With collision-limit rate theory on CCSD(T)//ωB97X-D3(BJ), we obtain for the gas-phase protolysis Nb(NH2)3F2 + NH3 → Nb(NH2)4F + HF (remark: the same calculation in ωB97M-V missed its lab check on rates; no saddle was found, and the real rate may be far lower) an upper bound on log10(k_∞/cm³ molecule⁻¹ s⁻¹) at 100 °C of -22.2, an upper bound on log10(k_∞/cm³ molecule⁻¹ s⁻¹) at 200 °C of -19.5, an upper bound on log10(k_∞/cm³ molecule⁻¹ s⁻¹) at 300 °C of -17.7 and an upper bound on log10(k_∞/cm³ molecule⁻¹ s⁻¹) at 400 °C of -16.4.

With binary-encounter-Bethe (BEB) theory on G0W0 levels//ωB97X-D3(BJ), we obtain for gaseous BMe2Br (name: bromodimethylborane) (remark: not checked against measurements) a total electron ionization cross section at 12 eV of 0.396 Å², a total electron ionization cross section at 15 eV of 1.82 Å², a total electron ionization cross section at 20 eV of 4.95 Å², a total electron ionization cross section at 30 eV of 9.10 Å², a total electron ionization cross section at 50 eV of 12.2 Å² and a total electron ionization cross section at 70 eV of 12.6 Å².